DFT results

V_Ga near the interface of Al2SiO5 with the (0001) face of GaN, 1.5 Å into the GaN from interface 2 (N-face (000-1) GaN against Al2SiO5), site bonded to 4 N / TASK (remark: one site in one model; the same calculation in HSE06 missed its lab check) / U_eff (q = -1) 0.64 eV
Mo on Al's site near the interface of amorphous Al2O3 on amorphous InGaZnO4, 0.6 Å into the amorphous Al2O3 from interface 2, at a site bonded to 4 O / r2SCAN (remark: one site in one model; includes a wider rearrangement of the stack; not converged with the cell's size; an unsure charge correction; the same calculation in HSE06 missed its lab check) / U_eff (q = +2) 0.37 eV
phosphorus occupying an indium lattice site near the interface of Al2O3 on In-terminated InP(001), depth 0.9 Å into InP from interface 1 (top cation-terminated InP(001)/Al2O3 interface), bonded to 2 O and 2 P / TASK (remark: one site in one model; includes a wider rearrangement of the stack; a charge may be bound only by the small cell; the same calculation in HSE06 missed its lab check) / U_eff (q = +1) -0.98 eV
near-interface Ga vacancy, SiO2 on the polar faces of GaN, GaN (0001) Ga-face against SiO2, interface 1, 3.3 Å into GaN, site bonded to 4 N / HSE06 (remark: one site in one model; the defect moves or rebonds away from this site; a broken-symmetry spin state; this method missed its lab check) / U_eff (q = +2) 0.33 eV / U_eff (q = +1) -0.59 eV
Si vacancy near the interface of nitrided SiO2 on Si0.75Ge0.25(110) strained to Si, z = 8.5 Å into Si0.75Ge0.25, with z = 0 at interface 1, site surrounded by 3 Ge and 1 Si nearest neighbours / r2SCAN (remark: one site in one model; the same calculation in HSE06 missed its lab check) / U_eff (q = +1) 0.17 eV / U_eff (q = 0) 0.50 eV / U_eff (q = -1) 0.29 eV / U_eff (q = -2) 0.31 eV / U_eff (q = -3) 0.26 eV
N on O's site near the interface of Al2O3 on GaN(0001), 1.8 Å into the amorphous Al2O3 from interface 2, the N face, (000-1), of GaN against Al2O3, at a site bonded to 3 Al / HISS (remark: one site in one model; the defect moves or rebonds away from this site; the same calculation in HSE06 missed its lab check) / U_eff (q = 0) 0.75 eV
vacant O site near the interface of orthorhombic-phase Hf0.5Zr0.5O2(100) on amorphous Al2O3, distance to interface 2 = 3.9 Å, in a-Al2O3, Al coordination number 3 / HSE06 (remark: one site in one model; a nearby site is lower; a lower state of another sort isn't counted; includes a wider rearrangement of the stack; not converged with the cell's size; a lower structure may be missing; this method missed its lab check) / U_eff (q = +1) -1.66 eV
C_i near the SiO2/Si(001) interface in model 2, 1.3 Å into the Si from interface 1, bonded to 3 Si at charge +1, bonded to 3 Si at charge -2 / TASK (remark: one site in one model; includes a wider rearrangement of the stack; the defect moves or rebonds away from this site; the same calculation in HSE06 missed its lab check) / U_eff (q = 0) 1.57 eV
interstitial oxygen in amorphous indium zinc oxide (In:Zn = 5:1), site hosting a peroxo group at defect charge 0, one O having In neighbors at 2.26 and 2.33 Å, its partner Zn at 2.06 Å and In at 2.29 and 2.36 Å / r2SCAN (remark: a learned potential made the glass; not checked against measurements, and a related check on crystals missed; a single hole may be bound too weakly; one site in one model; includes a lasting rearrangement of the glass; a lower form of another sort isn't counted) / defect correlation energy U_eff -0.48 eV
Al vacancy in the interfacial region of pseudomorphic Al0.25Ga0.75N on GaN(0001), in Al0.25Ga0.75N, 4.2 Å from interface 1 (GaN (0001), Ga face, against Al0.25Ga0.75N), 4 N first neighbours / TASK (remark: one site in one model; the defect moves or rebonds away from this site; the same calculation in HSE06 missed its lab check) / U_eff (q = +3) 1.09 eV
Al vacancy in the interfacial region of pseudomorphic Al0.5Ga0.5N on GaN(0001), GaN (000-1) N-face against Al0.5Ga0.5N, interface 2, 3.5 Å into Al0.5Ga0.5N, site bonded to 4 N / r2SCAN (remark: one site in one model; a broken-symmetry spin state; the same calculation in HSE06 missed its lab check) / U_eff (q = 0) 0.91 eV
interstitial H near the interface of Si2N2O on Si(001), 0.1 Å into the amorphous Si2N2O from interface 2, bonded to 1 N at charge +1, bonded to 1 Si at charge -1 / r2SCAN (remark: one site in one model; its depth differs with its charge; the same calculation in HSE06 missed its lab check) / U_eff (q = 0) -0.93 eV